Relaxed structures from a DFT study of Cu on Al's site at the Al core of the 90° Shockley partial in AlAs (F-43m)

They can include metastable forms and reference structures, such as a clean host or a free molecule. Learned potentials proposed many of the starting structures, and made any amorphous part.

The defect in the dipole's cell (Al287As288Cu), relaxed in r2SCAN:
576
Lattice="19.6482 -19.728 0.0167 22.0094 19.728 -0.0284 0 0 16.0645" pbc="T T T"
As 20.448 -16.857 0.015
Al 22.748 -16.025 0.021
As 15.683 -13.562 0.013
As 22.637 -13.563 0.011
Al 18.01 -12.736 0.013
As 10.991 -10.263 0.025
As 17.979 -10.274 0.007
Al 20.3 -9.453 0.004
Al 29.539 -6.211 0.019
Al 8.642 -6.025 0.021
As 29.608 -3.743 0.014
As 8.63 -3.585 0.024
Al 3.839 -2.871 0.018
Al 1.133 0.416 0.022
As 35.478 2.831 0.011
Al 23.509 3.716 -0.012
Al 37.806 3.706 -0.011
As 30.651 6.12 0.039
As 16.714 6.16 -0.004
As 23.628 6.174 -0.005
Al 19.023 6.979 -0.006
Al 25.962 6.997 0.003
Al 32.99 6.981 0.006
As 12.158 9.433 -0.012
As 19.056 9.435 0.003
As 26.006 9.46 0.001
Al 14.46 10.222 0.024
Al 21.361 10.275 -0.005
Al 28.336 10.303 0.014
As 21.327 12.737 -0.008
As 28.333 12.767 -0.001
Al 16.726 13.483 -0.004
Al 23.64 13.566 -0.009
As 23.527 16.027 -0.019
Al 18.893 16.828 -0.021
As 3.476 -0.418 0.087
Al 8.166 0.475 0.061
Al 30.633 3.641 0.098
As 14.434 12.667 0.072
Al 31.925 -3.016 0.229
As 32.481 -0.609 0.744
As 12.239 -3.615 1.839
As 34.783 -0.617 1.751
Al 11.118 0.641 1.756
As 28.849 -0.47 1.938
Al 24.355 0.431 1.927
As 16.986 -16.847 2.016
Al 19.301 -16.018 2.021
As 19.178 -13.562 2.018
As 26.064 -13.512 1.997
Al 14.482 -12.762 2.022
Al 21.488 -12.738 2.017
As 14.477 -10.285 2.015
As 21.453 -10.279 2.01
As 28.335 -10.259 1.998
Al 16.811 -9.452 2.017
Al 30.652 -9.516 2.008
Al 9.831 -9.382 2.033
Al 23.757 -9.447 2.01
As 30.645 -7.083 2.012
As 16.857 -6.984 2.015
As 23.791 -6.989 2.004
As 9.852 -6.899 2.017
Al 19.191 -6.168 2.008
Al 26.097 -6.179 2.003
Al 12.21 -6.05 1.978
As 5.052 -3.656 2.038
As 19.329 -3.703 2.005
As 26.198 -3.717 1.994
Al 35.155 -3.048 2.017
Al 14.604 -2.914 1.984
Al 21.664 -2.867 1.994
Al 28.503 -2.929 2.012
Al 7.408 -2.816 2.007
As 15.036 -0.437 1.973
As 22.001 -0.414 1.975
Al 4.717 0.426 2.048
Al 17.398 0.407 1.969
Al 39.336 0.43 1.972
As 4.242 2.867 2.007
As 17.716 2.857 1.99
As 24.681 2.879 1.984
As 10.904 3.032 1.98
Al 34.201 3.59 2.021
Al 20.037 3.696 1.991
Al 27.051 3.686 1.998
Al 6.492 3.771 1.982
Al 13.217 3.782 2.012
As 34.15 6.083 2.004
As 13.278 6.216 2.001
As 20.159 6.155 2.001
As 27.136 6.153 2.006
Al 8.704 7.033 1.965
Al 15.591 6.977 2.011
Al 22.474 6.998 2.002
Al 29.484 6.97 2.049
As 15.607 9.422 2.027
As 22.519 9.46 2.004
As 29.517 9.452 2.021
Al 17.905 10.246 2.011
Al 24.841 10.294 2.005
As 17.87 12.701 2.014
As 24.822 12.759 2.001
Al 20.163 13.544 2.001
Al 27.15 13.605 1.999
As 20.046 16.004 1.988
Al 22.338 16.846 1.986
As 22.008 19.302 1.988
Al 32.937 -6.305 2.121
As 7.132 -0.334 2.154
As 31.764 2.786 2.153
As 32.895 -3.869 2.265
Al 31.08 0.417 2.474
As 11.771 -0.45 3.823
Al 11.212 -2.883 3.905
As 38.128 -0.426 3.922
Al 27.696 0.421 3.892
Al 35.748 0.418 3.889
As 20.452 -16.857 4.027
Al 22.752 -16.028 4.034
As 15.681 -13.572 4.024
As 22.632 -13.571 4.025
Al 18.008 -12.745 4.024
Al 24.924 -12.736 4.023
As 10.992 -10.277 4.033
As 17.983 -10.284 4.018
As 24.884 -10.285 4.017
Al 20.303 -9.459 4.018
Al 27.183 -9.484 4.01
Al 13.324 -9.416 4.024
As 20.347 -6.998 4.01
As 27.186 -7.045 4.012
As 13.349 -6.941 4.008
Al 29.501 -6.335 4.02
Al 22.659 -6.164 4.009
Al 15.695 -6.131 4.021
Al 8.694 -6.021 4.028
As 29.494 -3.915 4.004
As 36.29 -3.774 4.047
As 15.806 -3.656 4.021
As 22.788 -3.703 4
As 8.711 -3.51 4.037
Al 3.809 -2.876 4.026
Al 18.175 -2.872 4.01
Al 25.102 -2.876 3.998
As 3.487 -0.417 4.008
As 18.48 -0.414 4.014
As 25.393 -0.419 3.966
Al 1.156 0.419 3.996
Al 14.048 0.417 4.043
Al 20.853 0.419 3.988
As 28.206 2.843 4.028
As 14.313 2.873 3.988
As 21.179 2.87 3.994
As 35.456 2.858 4.009
As 7.543 3.02 4.025
Al 16.615 3.693 4.008
Al 23.516 3.709 3.992
Al 37.802 3.697 3.989
Al 9.814 3.845 4.035
As 16.713 6.148 4.017
As 23.637 6.172 4.004
As 9.841 6.275 3.981
Al 12.149 7.021 4.012
Al 19.02 6.973 4.011
Al 25.97 7.002 4.01
Al 32.991 6.965 4.019
As 19.053 9.429 4.015
As 12.15 9.457 4.013
As 26.02 9.472 4.01
Al 14.465 10.208 4.044
Al 21.357 10.27 4.012
Al 28.355 10.321 4.019
As 21.322 12.73 4.009
As 28.363 12.804 4.009
Al 16.727 13.497 4.03
Al 23.632 13.56 4.005
As 23.508 16.019 3.998
Al 18.889 16.848 3.986
Al 30.619 3.632 4.148
As 30.646 6.111 4.081
As 14.451 12.644 4.088
Al 31.705 -3.041 4.267
Al 8.031 0.62 4.301
As 31.188 -0.621 4.801
Al 10.327 0.616 5.469
As 28.873 -0.615 5.774
As 34.814 -0.481 5.929
Al 39.321 0.417 5.939
As 16.965 -16.859 6.027
Al 19.287 -16.032 6.034
As 19.169 -13.573 6.034
As 26.055 -13.518 6.049
Al 14.519 -12.733 6.036
Al 21.481 -12.749 6.034
As 14.499 -10.269 6.026
As 21.446 -10.289 6.028
As 28.332 -10.255 6.024
Al 23.749 -9.457 6.023
Al 30.646 -9.498 6.042
Al 9.834 -9.406 6.043
Al 16.83 -9.447 6.025
As 30.643 -7.059 6.049
As 16.875 -6.984 6.013
As 23.776 -7.002 6.02
As 9.846 -6.918 6.041
Al 19.205 -6.166 6.016
Al 26.083 -6.207 6.021
Al 12.2 -6.082 6.027
As 26.159 -3.755 6.015
As 5.014 -3.706 6.031
As 19.344 -3.704 6.005
As 12.248 -3.592 6.039
Al 28.468 -3.035 6
Al 21.675 -2.866 6.008
Al 35.132 -2.945 6.036
Al 7.336 -2.832 6.029
Al 14.657 -2.822 6.05
As 21.999 -0.414 5.989
Al 24.327 0.443 5.984
As 4.209 2.868 6.039
As 17.735 2.858 6.012
As 24.663 2.889 6.007
As 10.97 2.95 5.965
Al 13.253 3.744 6.004
Al 20.049 3.693 6.007
Al 27.021 3.708 6.012
As 13.286 6.191 6.004
As 20.166 6.155 6.016
As 27.126 6.169 6.024
As 34.198 6.159 6.027
Al 8.698 7.033 6.002
Al 15.591 6.977 6.03
Al 22.48 6.99 6.013
As 15.61 9.422 6.05
As 22.518 9.451 6.018
As 29.511 9.463 6.036
Al 17.911 10.24 6.025
Al 24.838 10.277 6.018
As 17.882 12.69 6.026
As 24.805 12.738 6.014
Al 20.166 13.554 6.015
Al 27.13 13.566 6.012
As 20.046 16.017 5.999
Al 22.339 16.854 6.003
As 22.029 19.315 5.976
Al 32.946 -6.297 6.107
As 6.752 -0.426 6.125
Al 4.483 0.405 6.077
Al 17.351 0.41 6.052
Al 34.278 3.697 6.053
Al 6.471 3.76 6.057
Al 29.472 6.987 6.064
As 32.912 -3.857 6.194
As 14.97 -0.362 6.162
As 31.943 2.835 6.173
Al 32.599 0.458 6.487
As 10.205 -0.42 7.727
Al 10.845 -2.809 7.95
As 25.542 -0.41 7.936
Al 27.93 0.427 7.907
Al 35.975 0.397 7.89
As 20.433 -16.861 8.049
As 15.686 -13.57 8.046
As 22.63 -13.565 8.046
Al 18.012 -12.742 8.045
Al 24.915 -12.697 8.042
As 17.984 -10.28 8.037
As 24.895 -10.247 8.035
Al 20.304 -9.455 8.036
Al 13.331 -9.438 8.036
Al 27.2 -9.439 8.029
As 13.374 -6.967 8.015
As 20.347 -6.991 8.029
As 27.228 -6.987 8.033
Al 15.722 -6.162 8.024
Al 22.661 -6.158 8.028
As 36.283 -3.796 8.025
As 15.858 -3.702 8.011
As 22.797 -3.693 8.018
As 29.608 -3.742 8.046
Al 18.212 -2.88 8.018
Al 25.115 -2.859 8.016
As 18.575 -0.433 7.996
As 38.282 -0.434 7.982
Al 20.89 0.422 7.995
As 35.478 2.829 8.044
As 7.622 2.872 8.025
As 21.188 2.874 8.017
As 28.234 2.865 8
As 14.4 3.011 8.016
Al 23.517 3.717 8.018
Al 37.809 3.7 8.022
Al 9.867 3.778 7.975
Al 16.683 3.758 8.023
As 9.846 6.222 7.991
As 16.752 6.199 8.034
As 23.631 6.174 8.027
Al 12.151 6.993 8.012
Al 19.049 7.005 8.028
Al 25.963 6.992 8.035
Al 32.991 6.972 8.038
As 12.153 9.431 8.02
As 19.068 9.455 8.036
As 26.001 9.454 8.033
Al 21.37 10.285 8.027
Al 28.332 10.28 8.047
As 21.329 12.744 8.025
As 28.306 12.744 8.031
Al 16.726 13.484 8.028
Al 23.64 13.567 8.024
As 23.521 16.026 8.013
Al 18.893 16.829 8.012
Al 22.73 -16.028 8.057
As 10.992 -10.271 8.058
Al 29.539 -6.21 8.051
Al 8.623 -6.134 8.055
As 8.523 -3.677 8.059
Al 3.829 -2.872 8.052
As 3.453 -0.422 8.124
Al 1.116 0.411 8.058
Al 7.919 0.391 8.102
Al 30.631 3.638 8.13
As 30.649 6.118 8.071
Al 14.457 10.221 8.058
As 14.433 12.667 8.104
Al 31.926 -3.016 8.261
Al 13.955 0.611 8.265
As 32.482 -0.608 8.777
Al 11.642 0.607 9.413
As 34.785 -0.617 9.784
As 12.266 -3.581 9.893
As 26.062 -13.528 10.03
As 14.482 -10.294 10.046
As 21.453 -10.279 10.044
As 28.332 -10.261 10.028
Al 16.817 -9.46 10.045
Al 30.648 -9.515 10.038
Al 23.755 -9.444 10.044
As 30.644 -7.082 10.044
As 16.867 -6.993 10.04
As 23.789 -6.986 10.037
Al 19.199 -6.169 10.037
Al 26.095 -6.175 10.037
Al 12.206 -6.069 9.994
As 19.344 -3.704 10.031
As 26.195 -3.712 10.028
Al 21.676 -2.862 10.023
Al 28.502 -2.927 10.045
Al 14.704 -2.842 10.003
As 28.843 -0.468 9.968
As 15.277 -0.439 10.044
As 22.019 -0.409 10
Al 17.543 0.403 10.036
Al 24.366 0.433 9.957
Al 39.343 0.429 10.013
As 4.227 2.861 10.042
As 10.963 2.94 9.963
As 17.764 2.865 10.027
As 24.685 2.882 10.019
Al 6.485 3.749 10.008
Al 20.065 3.706 10.031
Al 27.054 3.688 10.032
Al 13.226 3.802 9.995
As 34.149 6.081 10.039
As 13.293 6.237 10.032
As 20.177 6.164 10.035
As 27.138 6.154 10.04
Al 8.701 7.028 9.99
Al 15.601 6.993 10.039
Al 22.486 7.003 10.037
As 22.524 9.464 10.038
Al 17.911 10.256 10.044
Al 24.844 10.293 10.041
As 17.873 12.709 10.047
As 24.818 12.756 10.035
Al 20.166 13.549 10.035
Al 27.145 13.592 10.045
As 20.047 16.008 10.021
Al 22.338 16.848 10.021
As 22.018 19.305 10.041
As 16.985 -16.85 10.053
Al 19.3 -16.02 10.061
As 19.178 -13.564 10.054
Al 14.483 -12.77 10.054
Al 21.487 -12.739 10.053
Al 9.836 -9.398 10.072
As 9.851 -6.91 10.062
As 5.044 -3.672 10.067
Al 35.155 -3.048 10.05
Al 7.38 -2.812 10.118
Al 4.662 0.415 10.112
Al 34.201 3.588 10.055
Al 29.486 6.968 10.084
As 15.614 9.435 10.06
As 29.518 9.451 10.057
Al 32.936 -6.305 10.154
As 7.039 -0.356 10.249
As 31.762 2.786 10.186
As 32.894 -3.869 10.298
Al 31.076 0.417 10.505
As 11.789 -0.402 11.714
Al 27.695 0.422 11.927
Al 35.748 0.418 11.922
As 24.884 -10.286 12.048
Al 27.184 -9.484 12.04
Al 13.323 -9.408 12.044
As 20.345 -6.996 12.045
As 27.185 -7.045 12.044
As 13.348 -6.93 12.026
Al 22.657 -6.16 12.043
Al 15.702 -6.144 12.042
As 29.493 -3.914 12.036
As 15.832 -3.68 12.035
As 22.786 -3.699 12.036
Al 18.195 -2.875 12.035
Al 25.102 -2.872 12.033
Al 11.254 -2.811 12.008
As 25.391 -0.416 12.004
As 38.127 -0.426 11.958
Al 14.078 0.385 11.989
Al 20.92 0.42 12.043
As 14.319 2.861 11.981
As 21.196 2.875 12.039
As 35.456 2.858 12.043
As 7.565 2.998 12.038
Al 16.613 3.689 12.019
Al 23.527 3.715 12.032
Al 37.802 3.698 12.025
Al 9.843 3.814 11.966
As 16.72 6.147 12.042
As 23.643 6.177 12.041
As 9.848 6.255 11.989
Al 12.147 7.029 12.027
Al 19.023 6.974 12.039
Al 25.976 7.007 12.046
As 19.056 9.431 12.046
As 12.149 9.463 12.045
As 26.025 9.477 12.046
Al 21.359 10.272 12.045
As 21.324 12.732 12.042
As 28.372 12.811 12.047
Al 23.635 13.562 12.042
As 23.511 16.021 12.029
Al 18.89 16.849 12.021
As 20.456 -16.857 12.067
Al 22.757 -16.03 12.073
As 15.681 -13.572 12.059
As 22.634 -13.572 12.061
Al 18.008 -12.744 12.058
Al 24.927 -12.738 12.05
As 10.993 -10.274 12.075
As 17.982 -10.283 12.053
Al 20.302 -9.458 12.051
Al 29.5 -6.334 12.053
Al 8.705 -6.007 12.083
As 36.29 -3.772 12.08
As 8.739 -3.499 12.087
Al 3.814 -2.877 12.07
As 3.504 -0.417 12.103
As 18.586 -0.426 12.076
Al 1.168 0.419 12.058
As 28.207 2.844 12.063
As 30.646 6.113 12.116
Al 32.991 6.967 12.054
Al 14.465 10.211 12.074
Al 28.36 10.328 12.059
As 14.452 12.646 12.121
Al 16.727 13.499 12.063
Al 30.619 3.634 12.182
Al 31.703 -3.04 12.3
Al 8.081 0.6 12.337
As 31.186 -0.621 12.832
Al 10.416 0.652 13.436
As 28.872 -0.615 13.808
As 28.337 -10.26 14.05
As 16.868 -6.982 14.049
Al 12.209 -6.018 14.046
As 26.157 -3.756 14.049
As 19.339 -3.707 14.045
Al 28.466 -3.035 14.034
Al 14.616 -2.909 14.048
Al 21.672 -2.868 14.047
As 34.811 -0.481 13.96
Al 24.34 0.443 14.034
Al 39.318 0.419 13.976
As 17.715 2.857 14.04
As 24.668 2.891 14.048
As 10.957 2.997 13.956
Al 20.04 3.693 14.042
Al 27.024 3.711 14.049
Al 13.233 3.761 13.959
As 13.288 6.202 14.023
As 20.161 6.154 14.049
Al 8.711 7.026 14.011
Al 15.592 6.979 14.047
Al 22.477 6.992 14.048
As 24.814 12.745 14.047
Al 20.167 13.553 14.048
As 20.048 16.016 14.032
Al 22.342 16.854 14.037
As 22.024 19.314 14.02
As 16.967 -16.856 14.062
Al 19.29 -16.029 14.071
As 19.169 -13.57 14.069
As 26.066 -13.515 14.073
Al 14.516 -12.723 14.067
Al 21.482 -12.746 14.067
As 14.493 -10.258 14.054
As 21.445 -10.286 14.061
Al 23.748 -9.456 14.053
Al 30.648 -9.496 14.073
Al 9.835 -9.378 14.082
Al 16.825 -9.443 14.059
As 30.643 -7.058 14.082
As 23.775 -7.001 14.053
As 9.86 -6.893 14.085
Al 32.946 -6.296 14.14
Al 19.199 -6.167 14.052
Al 26.082 -6.208 14.054
As 5.03 -3.688 14.06
As 12.247 -3.573 14.099
Al 7.379 -2.854 14.122
Al 35.131 -2.945 14.069
As 15.028 -0.438 14.081
As 22.018 -0.417 14.056
Al 4.58 0.413 14.148
Al 17.4 0.406 14.063
As 4.238 2.87 14.072
Al 34.277 3.7 14.086
Al 6.498 3.766 14.063
As 27.13 6.173 14.06
As 34.198 6.162 14.061
Al 29.475 6.996 14.099
As 15.611 9.423 14.08
As 22.518 9.453 14.052
As 29.516 9.472 14.072
Al 17.911 10.238 14.056
Al 24.84 10.284 14.054
As 17.883 12.689 14.059
Al 27.141 13.583 14.055
As 32.912 -3.856 14.227
As 6.885 -0.419 14.227
As 31.943 2.836 14.206
Al 32.596 0.459 14.519
As 10.674 -0.464 15.749
Al 27.934 0.426 15.944
Al 35.969 0.399 15.92
As 13.361 -6.955 16.044
Cu 10.927 -2.854 16.003
As 25.549 -0.414 15.981
As 38.273 -0.436 16.011
Al 20.866 0.418 16.043
Al 14.018 0.56 16.049
As 28.237 2.864 16.034
As 14.278 2.972 16.03
Al 16.623 3.709 16.048
Al 9.865 3.818 15.971
As 9.853 6.249 16.021
Al 12.161 6.997 16.036
Al 24.921 -12.695 16.067
As 24.898 -10.246 16.064
Al 13.327 -9.418 16.066
Al 27.205 -9.445 16.057
As 20.342 -6.99 16.065
As 27.23 -6.992 16.063
Al 15.704 -6.157 16.061
Al 22.658 -6.161 16.062
As 36.283 -3.797 16.057
As 15.834 -3.698 16.053
As 22.793 -3.697 16.057
Al 18.186 -2.893 16.054
Al 25.113 -2.861 16.051
As 18.537 -0.439 16.051
As 7.637 2.908 16.057
As 21.175 2.87 16.051
